First-principles data

Calculations on the metathesis reaction In(C2H5)2Cl + Zn(C2H5)2 → In(C2H5)3 + Zn(C2H5)Cl in the gas phase with collision-limit rate theory on PW6B95-D3(BJ)//ωB97X-D3(BJ) (remark: not checked against measurements; no saddle was found, and the real rate may be far lower) yield a log10 of an upper limit on the rate constant (cm³ molecule⁻¹ s⁻¹) at 100 °C in the high-pressure limit of -11.5, a log10 of an upper limit on the rate constant (cm³ molecule⁻¹ s⁻¹) at 200 °C in the high-pressure limit of -11.3, a log10 of an upper limit on the rate constant (cm³ molecule⁻¹ s⁻¹) at 300 °C in the high-pressure limit of -11.1 and a log10 of an upper limit on the rate constant (cm³ molecule⁻¹ s⁻¹) at 400 °C in the high-pressure limit of -11.0. Calculations on atomic N adsorbed on hydroxylated monoclinic ZrO2(-111), with 2.3 terminal OH, 2.3 bridging OH and 2.3 H2O per nm² (coverage 0.75 per nm², reacted: NOH2 (with H2O from the surface, on Zr)) with r2SCAN+rVV10 (remark: not checked against measurements; other products may be lower) yield a reactive adsorption energy relative to the gas-phase molecule (negative = exothermic) of -1.92 eV. Calculations on a surface Rh atom (bonded to H and 9 Rh; 0.1 Å above the adsorbate-free surface's top heavy atom; one of 2 alike) beside the adsorbed product of the step C5H5* → C5H4* + H* (earlier: Cp is adsorbed alone) on adsorbate-free Rh(111) (areal coverage of 1.01 per square nanometer) with r2SCAN on r2SCAN+rVV10 geometries (remark: the product may have lower forms) yield an atoms-in-molecules (AIM) charge on Rh in the ground state of -0.02 e and a Bader charge on Rh in the core-hole state, including the charge of the hole of -0.14 e. With DFT-PBEsol, we obtain for interstitial F at the (11-21) twin boundary in WC-type TaN (one solute atom per 0.66 nm²) (remark: not checked against measurements) a change in ideal work of separation per segregant atom, Rice-Wang thermodynamic model, segregant at its most favourable site on either fracture surface (negative if embrittling) of -5.16 eV.